Calculated properties

Crystal; System; Functional; Remark; Energy of the initial state with respect to the neutral dangling bond plus free HF [eV]
SiO2 on Si0.5Ge0.5(001) strained to Si; Si dangling bond (backed by two Si and one Ge, a centre of the Pb family) near the interface, 0.9 Å into the Si0.5Ge0.5 from interface 1, total charge 0, reaction: Si• + HF → Si-F + H; LC-ωPBE; "one path at one site in one model; the released atom ends up bonded, not free; an end point may not be fully relaxed; not checked against measurements"; -0.12
a Ga dangling bond (backed by two As and one O) near the interface of Al2O3 on cation-terminated In0.5Ga0.5As(001); 0.5 Å into the In0.5Ga0.5As from interface 1, the upper cation-terminated (001) face of In0.5Ga0.5As against Al2O3, total charge 0, reaction: Ga• + HF → Ga-F + H; r²SCAN+rVV10; "one path at one site in one model; the released atom ends up bonded, not free; an end point may not be fully relaxed; the path dips below its start; the reactants have a lower arrangement; not checked against measurements"; -0.59